Simulation summary

Compound; Symmetry; Case; Functional; Remark; Huang–Rhys factor for lattice relaxation after the charge-state change +1 → +2, evaluated in charge state +2; ħΩ (charge +2, +2/+1 configuration coordinate) [meV]; ħΩ (charge +1, +2/+1 configuration coordinate) [meV]
beta-Ga2O3; C2/m; Se on O's site, on the O site with 3 Ga neighbours at a mean 1.91 Å, net spin 0 μB at charge +2 and 1 μB at charge +1; DFT-HSE06; "a lower electronic state was found; one charge is never the lowest (negative U); one vibration describes it poorly; such values missed their lab check"; 41; 51; 33